Ga3PAsSb (space group Imm2), neutral P-on-Sb antisite, 30-atom cell, from the pure elements
functional: PBE+D3(BJ)
remark: doubtful: it includes the strain energy of another functional's geometry
defect formation enthalpy ΔH_f: -0.77 eV

CsCl-type PtAl, (110) slab, 10.9 Å film
functional: optB88-vdW
work function Φ: 5.02 eV

AuAg, (11-20)-oriented slab, about 9 Å thick ({110} on the underlying cubic axes), with Li for the outermost Ag
functional: GGA-PBEsol
work function Φ: 3.93 eV

InGaAl2N4 (space group Cm), (010) surface, 6.5 Å film
functional: PBE0@PBE
calculated direct band gap: 3.384 eV

HfTiO4 (space group P21/m), neutral Hf vacancy, 24-atom cell, from the pure elements
functional: GGA-PBEsol
remark: doubtful
defect formation enthalpy ΔH_f: 13.44 eV

Ti3CN2 (space group #164), S_N, 1 in 8
functional: GGA-PBE
energy of substitution: 2.47 eV

NaYF4, (11-20)-oriented slab, about 8 Å thick ({110} on the underlying cubic axes), with Sb for the outermost Y
functional: GGA-PBE
electron affinity (EA): 1.64 eV

ordered NbAl0.5Ga2.5 (space group #65)
functional: MACE-MPA-0 (machine-learned potential)
speed of sound (shear waves, polycrystal): 3.585 km/s
Θ_D (elastic): 472.5 K

NbWTe4 (space group #8), two-dimensional (2D) nanosheet, 2 layers
functional: PBE+D3(BJ)
avg. NN distance r_NN: 2.733 Å
height difference Δz between the highest and lowest atoms: 10.57 Å
average interlayer spacing: 6.732 Å

Cs2SiAs2 (space group #72), As_Si^0, 30-atom cell
functional: r²SCAN
cell spin magnetic moment: 1 μ_B
highest spin magnetic moment among all atomic sites: 0.090 μ_B

Al6P5N (space group #157), Vac_P^0 (site 1 of 2), 36-atom cell, from the pure elements
functional: PBE+D3(BJ)
remark: doubtful: it includes the strain energy of another functional's geometry
defect formation enthalpy ΔH_f: 3.66 eV

CoNi3Si4 (space group R3), C substituting for Si (next to 1 Co, 6 Ni and 6 Si), 1 in 16
functional: MACE-MPA-0 (machine-learned potential)
energy of substitution: 3.56 eV